trigonal Cu<sub>3</sub>FeF<sub>6</sub> [P-31m] | r2SCAN | net magnetic moment μ 0.0 μ_B/atom
wurtzite zinc selenide [P6<sub>3</sub>mc] | r2SCAN | net magnetic moment μ 0.0 μ_B/atom